DFT results

Formula	Space group	Case	Method	Remark	Result
elementary step cyclo[CH2CH2CH2CHCH2CH2CHCH]* → 1,5-COD* + H* over Ru(0001)	-	cod: 1,5-cyclooctadiene	rev-vdW-DF2	-	C-H bond length in the transition state (breaking bond) 1.57 Å; magnitude of the imaginary frequency at the transition state in the rigid-slab approximation 915 cm⁻¹; net adsorbate charge at the transition state from Bader analysis -0.59 e; ZPVE correction to the forward barrier height -0.15 eV
theta-alumina	C2/m	V_{Al} defect, charge -1, spin 1, on the Al site with 4 O at a mean 1.77 Å, about C2h symmetry, nucleus: O with 4 Al at 1.80 to 2.05 Å, 2.62 Å from the atom with the most spin, mean of 4 alike	PBEsol on HSE06 geometries	-	isotropic ¹⁷O HFCC -2.50 MHz; ¹⁷O anisotropic HFCC A_aniso (A∥ = A_iso + 2A_aniso) -3.61 MHz; e²qQ/h for ¹⁷O -0.89 MHz; spin density integrated over the atom's Voronoi cell 0.042 electrons
antipolar orthorhombic (Pbca) ZrO2 with Y on 6.25% of the cation sites and compensating vacancies on 1.56% of the O sites, with the dopants filling adjacent cation planes in turn, normal to the polar phase's b axis	-	unstrained Zr30Y2O63 supercell	PBEsol	-	smallest of the three pseudocubic lattice parameters 5.039 Å; intermediate pseudocubic lattice parameter 5.098 Å; longest edge of the pseudocubic cell 5.259 Å
orthorhombic Hf0.5Zr0.5O2(100)/amorphous Al2O3 stack	-	O atom (bonded to 3 Al at 1.76 to 1.88 Å; 4.9 Å into the amorphous Al2O3 from the interface) in a stack	r2SCAN ΔSCF on HSE06 geometries	atoms' shifts narrowly missed their lab check; one small model of the interface; the alloy is an ordered stand-in; includes this model's interface dipole	O 1s BE shift (vs. mean line inside orthorhombic Hf0.5Zr0.5O2) 0.39 eV
adlayer of TiCp on N/Ti-terminated TiN(100)	-	supercell area of 1.07 nm²	RPBE//rev-vdW-DF2	not checked against measurements	ΔE_f per adsorbate at 0.9 nm^-2 vs. Ti(s), CH4(g), H2(g), mean 6.37 eV; ΔE_f per adsorbate at 2.8 nm^-2 vs. Ti(s), CH4(g), H2(g), mean 5.95 eV; ΔE_f per adsorbate at 3.7 nm^-2 vs. Ti(s), CH4(g), H2(g), mean 6.10 eV; ΔE_f per adsorbate at 4.7 nm^-2 vs. Ti(s), CH4(g), H2(g), mean 6.69 eV; ΔE_f per adsorbate at 5.6 nm^-2 vs. Ti(s), CH4(g), H2(g), mean 7.19 eV
180° ferroelectric domain wall parallel to (010) in the polar orthorhombic (Pca2_1) phase of ZrO2	-	with the tetragonal pattern reversed and the polar layers in register, which is locally Pbca	r2SCAN	not checked against measurements	E_DW -10.8 mJ/m²; domain-wall migration barrier for a one-step move of the whole wall, oxygen crossing the cation plane 190.6 mJ/m²; polarization jump across the wall, with O passing through the cation plane 135.9 μC/cm2
hydrogen interstitial defect in amorphous In-Ga-Zn oxide of metal composition In:Ga:Zn = 1:4:1	-	S7 (174-atom structural model)	r2SCAN + transition-state theory	a learned potential made the glass; the activation energy is too high, to judge by measurements	log10 D (cm²/s) at 100 °C, q = +1 -18.3; log10 D (cm²/s) at 200 °C, q = +1 -14.8; log10 D (cm²/s) at 300 °C, q = +1 -12.6; log10 D (cm²/s) at 400 °C, q = +1 -11.0
borophosphosilicate glass with three B and two P to 14 Si (modelled as Si28B6P4O75)	-	one triplet O2 molecule, at one cell's bottleneck, in a ring of 5 Si, 1 B, 1 P and 7 O atoms, centred 2.21 Å from the nearest atom of the undisturbed glass, closest contact O to B 2.46 Å	rev-vdW-DF2 on r2SCAN+rVV10 geometries	not checked against measurements; the glass is a bond-switching model; the search can miss sites where the gas takes an electron or reacts	overall permeation barrier along the optimal minimum-energy path (MEP) through the glass, referenced to the isolated gas species 0.51 eV; E_a for diffusion (highest transition state on the easiest route through the glass vs. the most stable site) 0.74 eV
low quartz (silica)	-	V_{O}–Mg_{Si} pair, net charge 0 e	r2SCAN	such values missed their lab check; an unsure alignment	Si 2p initial-state CLS (binding-energy scale, perfect-crystal reference) of one atom at a distance of 2.3 Å from the defect centre 1.30 eV; initial-state O 1s core-level binding-energy shift relative to the perfect crystal (single atom 2.3 Å from the defect center, lower value of the 2 inequivalent sites at that distance) 0.68 eV; initial-state O 1s core-level binding energy shift relative to the pristine crystal for an atom 2.3 Å from the defect center (higher value of 2 inequivalent site types at that distance) 0.83 eV; O 1s initial-state CLS (binding-energy scale, perfect-crystal reference) of one atom at a distance of 2.5 Å from the defect centre 0.85 eV; O 1s initial-state CLS (binding-energy scale, perfect-crystal reference) of one atom at a distance of 2.7 Å from the defect centre -2.27 eV; O 1s initial-state CLS (binding-energy scale, perfect-crystal reference) of one atom at a distance of 3.3 Å from the defect centre -2.37 eV
a-GaZnO (Ga:Zn = 1:2)	-	Zn atom (bonded to 4 O; 2.42 Å from the defect) at interstitial H (charge -1; as a hydroxyl; nearest metals Zn at 2.4 Å, Ga at 2.4 Å, Zn at 2.4 Å, Zn at 2.7 Å and Zn at 2.7 Å)	r2SCAN	not checked against measurements; a learned potential made the glass; metals trap two of the electrons, and in HSE06 such forms are almost never as stable as charge +1; without the cell's charged background, about 0.2 eV higher per unit of positive charge; with the core hole its sign may differ	initial-state ΔBE(Zn 1s) vs. the Zn mean in the defect-free film 0.10 eV; initial-state chemical shift of the Zn 1s XPS binding energy from the same atom's defect-free value 0.09 eV
reaction Si(CH3)3(N(C(CH3)(NCH(CH3)2))(CH(CH3)2))* → Si(CH3)2(N(C(CH3)(NCH(CH3)2))(CH(CH3)2))* + CH3* on Cu(111)	-	-	r2SCAN+rVV10//rev-vdW-DF2	the same calculation in rev-vdW-DF2 missed its lab check; the surface itself rearranges	E_a from the adsorbed reactant 2.12 eV; transition-state energy relative to the gas-phase reactant 1.03 eV
Nb1 Re1 Si1	Ima2	structure optimized with r2SCAN, axes chosen so that b > a > c	r2SCAN	-	ballistic conductance per unit area across the (001) plane 0.166 ×10¹⁵ S/m²; ballistic conductance per unit area across the (100) plane 0.209 ×10¹⁵ S/m²; ballistic conductance per unit area across the (010) plane 0.197 ×10¹⁵ S/m²; ballistic conductance per unit area across the (110) plane 0.210 ×10¹⁵ S/m²; ballistic conductance per unit area across the (101) plane 0.204 ×10¹⁵ S/m²; ballistic conductance per unit area across the (011) plane 0.180 ×10¹⁵ S/m²
GaN (hexagonal, P63mc) with 2.78% O occupancy on the N site (1.2×10²¹ cm⁻³)	-	periodically doped with neutral impurities, r2SCAN cell parameters from before doping, excluding SOC	TASK on r2SCAN geometries	not checked against measurements	Fermi level referenced to the CBM in the charged, jellium-compensated undoped cell with as many conduction electrons 1.334 eV
CH3CH2CH2* → CH3CHCH2* + H* on the Mo/N-terminated β-Mo2N(001) surface	-	-	r2SCAN+rVV10//rev-vdW-DF2	the same calculation in rev-vdW-DF2 missed its lab check	E_a from the adsorbed reactant 0.45 eV
Rh on Ru's site in amorphous Ru37Ta37N26	-	mean over sites	RPBE on r2SCAN geometries	not checked against measurements; a learned potential made the glass; only 2 sites gave a value	formation energy of the substitutional atom, bulk Rh and Ru references -0.30 eV
IGZO	P2/m	F_{i}–Si_{Ga} pair, Ga and Zn ordered in rows, charge +1, spin 1/2, about C1 symmetry, nucleus: Ga with 4 O at 1.82 to 1.86 Å, 1.82 Å from the atom with the most spin	HSE06	a lower, rearranged state exists	C_Q(⁶⁹Ga) -16.7 MHz; nuclear quadrupole coupling asymmetry η 0.78; spin density integrated over the atom's Voronoi cell -0.009 electrons; N_s↑ − N_s↓ in the atom's PAW sphere -0.005 electrons; N_p↑ − N_p↓ in the atom's PAW sphere -0.008 electrons; d-orbital spin population in the atom's PAW sphere 0.003 electrons
aqueous conversion of [Zr(C5H7O2)(OH)(H2O)4]²⁺ (pentagonal bipyramidal, singlet, ligand bound by 2 carbonyl O) to [Zr(C5H7O2)(OH)(H2O)5]²⁺ (dodecahedral, singlet, ligand bound by 2 carbonyl O)	-	balanced by liquid water; ligand, in any protonation state: acetylacetonate	LC-ωPBE-D3(BJ)/SMD//B3LYP-D4 with no outer waters	not checked against measurements	standard-state Gibbs free energy change (25 °C) 16.5 kJ/mol
gaseous Co(CO)3	-	name: tricarbonylcobalt	ωB97M-V without VV10//ωB97X-D3(BJ)	not checked against measurements	isotropic static electronic polarizability 11.6 Å^3
gallium antimonide	-	Mg_{Ga} defect	r2SCAN+rVV10 with HSE06 band edges	this method missed its lab check	maximum stable charge state 0.00 e; lowest value of q among the stable charge states -1 e
strontium-doped HfO2 in the polar Pca2_1 phase, Sr on 3.12% of cation sites with compensating V_O on 1.56% of O sites	-	film orientation (001), +1% biaxial strain, Hf31SrO63 simulation cell, one quasi-random structure	r2SCAN+rVV10	-	cell volume divided by the number of cation sites 33.83 Å^3; mean displacement of the anions along the polar axis from the cubic fluorite positions 0.273 Å; mean of the two in-plane normal stresses (positive in tension) 4.4 GPa
Pt2 Ta1	Cmcm	crystal structure from r²SCAN, lattice constants ordered c < b < a	HSE06	-	ballistic conductance per unit area across the (111) plane 0.452 ×10¹⁵ S/m²
elementary step CH3NCH2* → CH3NCH* + H* at the Hf/N-terminated (100) surface of HfN	-	-	harmonic transition-state theory on RPBE//rev-vdW-DF2	the program warned about an electronic state	log₁₀ of the forward rate constant k_f (s⁻¹) at 200 °C 5.4; log₁₀ of the forward rate constant k_f (s⁻¹) at 300 °C 6.7; log₁₀ of the forward rate constant k_f (s⁻¹) at 400 °C 7.7; log10 of the reverse reaction rate per site in s⁻¹ at unit coverages and 300 °C 7.0; log10 of the probability of reaction per surface impingement from the gas at 300 °C 0.0
wurtzite AlN	P63mc	Si on N's site, charge +2, spin 3/2, about C3v symmetry, nucleus: Al with 4 N at 1.85 to 1.94 Å and 1 Al at 2.61 Å, 4.6 Å from the atom with the most spin, mean of 3 alike	DD-PBE0 on HSE06 geometries	the isotropic part lacks core polarization	a_iso(²⁷Al) 3.81 MHz; ²⁷Al dipolar hyperfine coupling b (A_∥ = a_iso + 2b) 0.79 MHz
isolated slab with 8 metal-atom layers built from bulk P42/nmc HfO2 in the (112) orientation	-	indexed with a = 3.6 Å, b = 3.6 Å, c = 5.2 Å, no adsorbates	PBEsol on r2SCAN+rVV10 geometries	not checked against measurements	bulk energy of the parent phase with respect to monoclinic P21/c bulk 134.8 meV per cation